Computed values

As3In10N2PSb4 (space group #6) by GGA-PBEsol → volume 27.6 Å3/atom
Co8FeS8 (space group #225), Vac_S× center (5-fold site), 34-atom cell, from the pure elements by GGA-PBEsol → defect formation energy 5.58 eV
Ga3In5Se4Te4 (space group #8), Vac_Se× center (site 1 of 4), 48-atom cell, from the pure elements by HSE06+D3(BJ) (remark: doubtful: it includes the strain energy of another functional's geometry) → defect formation energy 2.82 eV
AgAl4InSe8 (space group #111) by rVV10 (remark: doubtful: it includes the strain energy of another functional's geometry) → heat of formation -0.69 eV per atom
CSY2 (space group #166), C_S× center, 28-atom cell by HSE06 hybrid DFT → computed largest spacing between adjacent energy levels near the Fermi level 0.204 eV, computed HOMO-LUMO energy gap ΔEHL 0.000 eV
(11-20) Au2CaSrZn2 surface (space group #164), 4.5 Å film by BEEF-vdW → DOS near EF (about ±0.2 eV) 0.656 states/eV per atom
HfSe3TeV (space group #8), ultrathin sheet, 2 layers by rVV10 (remark: doubtful) → electron work function 5.28 eV
TaW5 (space group #12) by HISS → DOS near EF (about ±0.4 eV) 0.275 states/eV per atom
Al2S2Te (space group #12) by SevenNet-l3i5+D3(BJ) (machine-learned potential) → bulk modulus 30 GPa
MoNi2 (space group #191), Co_Ni center, 1 in 24 by GGA-PBEsol → DOS near EF (about ±0.4 eV) 1.199 states/eV per atom
BaO4Sr3 (space group #221), S_O center (next to 6 Sr), 1 in 16 by BEEF-vdW → ΔE_sub 1.73 eV
Cl4MoOTl (space group #5) by r2SCAN+rVV10 → a 11.80 Å, b-axis length 4.043 Å, unit cell dimension c 7.333 Å, theoretical density 4.617 g/cm^3, mean nearest-neighbour (NN) spacing 2.287 Å, conventional unit cell angle β 109.6 degrees